Calculated properties

An O atom (bonded to 2 In and 2 Ga; to 2 In and 1 Ga without the defect; 3.41 Å from the defect) at interstitial H (charge -1; as a hydroxyl; nearest metals Ga at 2.4 Å, In at 2.5 Å, Zn at 2.6 Å, In at 2.6 Å and Ga at 3.5 Å) in a-InGaZnO$_4$ cooled at a rate of 3 × 10¹² K/s was studied in LAK on r²SCAN geometries (remark: such values missed their lab check; a learned potential made the glass; metals trap two of the electrons, and in HSE06 such forms are almost never as stable as charge +1; includes a lasting rearrangement of the glass), where its quadrupole coupling C_Q of ¹⁷O equals -1.49 MHz.

Within ωB97M-V//r²SCAN+rVV10, the reaction O-Si(nPr)(OMe)2* + H → O-Si(OMe)2* + C3H8 (ligand's removal by a hydrogen atom; following O-H* + Si(nPr)(OMe)3 → O-Si(nPr)(OMe)2* + MeOH; the grafted Si is bonded to one O of the surface) on OH-terminated α-cristobalite SiO$_2$(101), 4.9 single SiOH/nm² (cell cross-section 1.63 nm² parallel to the surface) (remark: not checked against measurements) is found to have an adsorption energy before reaction (negative if bound) of 0.03 eV, a reaction energy (from the separated reactants to the separated products) of -0.16 eV, a reaction energy (from the separated reactants to the adsorbed products, before desorption) of -0.49 eV and a desorption energy of the gaseous product of 0.33 eV.